First-principles data

Al3Ti in I4/mmm, interstitial Ti, Ti-Al dumbbell on Al's site, oriented about ⟨001⟩, D022 structure by r2SCAN + dilute-defect thermodynamics (remark: not checked against measurements; uses lower magnetic states in which it wasn't relaxed) => apparent defect formation energy at 300 °C, stoichiometric composition 4.84 eV, E_f^eff (300 °C, 0.2 at.% excess Al) 5.84 eV, E_f^eff (300 °C, 0.2 at.% excess Ti) 3.83 eV
InGaZnO4 in the amorphous state, Zn atom (bonded to 4 O; 3.23 Å from the defect) at an O vacancy holding two H (charge +2; as one H on metal and a hydroxyl; the missing O was bonded to 2 In, 1 Ga and 1 Zn; nearest metals Ga at 2.0 Å, In at 2.2 Å, Zn at 2.5 Å, In at 2.5 Å and Zn at 3.2 Å) by r2SCAN (remark: such values missed their lab check; a learned potential made the glass) => ⁶⁷Zn quadrupole coupling C_Q (eQV_zz/h) -24.5 MHz, quadrupolar asymmetry 0.81
gas-phase oxidative addition Ru(CH3)Cp(CO) + Si2H6 → Ru(SiH3)2(CH3)Cp(CO) by ωB97M-V//ωB97X-D3(BJ) (remark: this method missed its lab check on transition metals' reaction enthalpies) => heat of reaction ΔH at 298 K -188.5 kJ mol⁻¹, molar Gibbs energy change on reaction at 100 °C and a pressure of 1 bar -114.5 kJ mol⁻¹, molar Gibbs energy change on reaction at 200 °C and a pressure of 1 bar -94.4 kJ mol⁻¹, molar Gibbs energy change on reaction at 300 °C and a pressure of 1 bar -74.4 kJ mol⁻¹, molar Gibbs energy change on reaction at 400 °C and a pressure of 1 bar -54.5 kJ mol⁻¹
otherwise H-terminated Si(001)-2×1 with +1.5% in-plane strain, reaction Cl* + H* → HCl(g) (recombinative desorption) with one atom from each of two neighbouring top atoms that aren't dimerised (SiH-Cl and SiH-H), 2.44 nm² surface cell by transition-state theory on ωB97M-V//r2SCAN+rVV10 (remark: r2SCAN+rVV10 missed its lab check on barriers; a lower path may exist) => log10 of the rate constant in s⁻¹ at 400 °C -4.6, log10 of the rate constant in s⁻¹ at 600 °C -0.6, log10 of the rate constant in s⁻¹ at 800 °C 1.9, log10 of the rate constant in s⁻¹ at 1000 °C 3.7
β-Si3N4 in P6_3/m, carbon-oxygen pair (C_N–O_i), charge +1, Cs symmetry, atom: the defect's C, with 1 O and 2 Si as neighbours by r2SCAN => maximum eigenvalue of the atom's 3×3 on-site Hessian block (all other atoms frozen) 74.0 eV/Å², on-site force constant along the intermediate principal axis (all other atoms fixed) 36.4 eV/Å², minimum principal value of the onsite force-constant tensor Φii (all other atoms clamped) 7.08 eV/Å²
S at the coincidence interface of Rh(111) with Al-terminated α-Al2O3(0001), one solute atom per 0.75 nm², matched at 3:1 surface cells, rotated by 30°, Al2O3 strained by -2.2% and -2.2% by r2SCAN (remark: not checked against measurements; an idealized interface, with no sites tried inside the Al2O3; the cell's two interfaces act on each other across the thin layer; the host has moments that may be an artifact) => segregation energy at the preferred site with respect to the substitutional position in bulk Rh (negative = exothermic) -1.15 eV
Mo(110) (clean surface), surface Mo atom (bonded to 10 Mo, and to Ta of the adsorbate; 0.1 Å above the adsorbate-free surface's top heavy atom) beside reacted Ta(NMe2)5 (split into C8H24N4Ta (on Mo) and C2H6N (on Mo)), at a coverage of 0.89/nm² by r2SCAN on r2SCAN+rVV10 geometries (remark: other products may be lower) => net Bader charge of the molybdenum atom in the ground state -0.09 e, Bader charge on Mo in the core-hole state, including the charge of the hole -0.56 e
a shorted capacitor of polar (Pca21) Hf0.5Zr0.5O2 (111) between Ru(0001) electrodes, 6 cation planes thick, ordered alloy, hcp Ru strained to fit the film, abrupt single-domain model, polarization counted from cubic fluorite, with 1/2 O removed for each outermost cation at its top interface, polarized away from the top interface by PBEsol with a finer k-mesh on r2SCAN+rVV10 geometries (remark: the same calculation in HSE06 missed its lab check) => φBn at the interface where P points from the electrode into the film 1.35 eV, electron barrier height for polarization directed toward the interface 1.71 eV, hole barrier height for polarization directed away from the interface 2.65 eV, φBp at the interface where P points from the film into the electrode 2.29 eV
amorphous In-Ga-Zn oxide (In:Ga:Zn = 4:2:3), In atom (bonded to 6 O at 2.10 to 2.46 Å), defect-free, quenched sample 2 by HSE06 on r2SCAN geometries (remark: such values missed their lab check, which had only other elements; a learned potential made the glass) => ¹¹⁵In NQCC (C_Q) -215 MHz
amorphous In-Ga mixed oxide with a molar In-to-Ga ratio of 1:1, In atom (bonded to 6 O at 2.03 to 2.41 Å), quenched structure 4, no defects by r2SCAN with semicore states (remark: such values missed their lab check, which had only other elements; a learned potential made the glass) => ¹¹⁵In NQCC (C_Q) -410 MHz
amorphous HfO2 film surface with an areal OH density of 6.7/nm², hexafluoroacetylacetone (enol) adsorbed, 1.19 nm² supercell by optB88-vdW//r2SCAN+rVV10 (remark: not checked against measurements; one patch of a glass that a learned potential made) => molecular E_ads, negative for exothermic adsorption -1.25 eV
bixbyite In2O3 in Ia-3, phosphorus atom occupying an oxygen lattice site (P_O), charge +1, C1 symmetry, atom: the defect's P, with 1 O and 3 In as neighbours by r2SCAN => maximum eigenvalue of the atom's 3×3 on-site Hessian block (all other atoms frozen) 25.2 eV/Å², on-site force constant along the intermediate principal axis (all other atoms fixed) 20.3 eV/Å², minimum principal value of the onsite force-constant tensor Φii (all other atoms clamped) 10.1 eV/Å²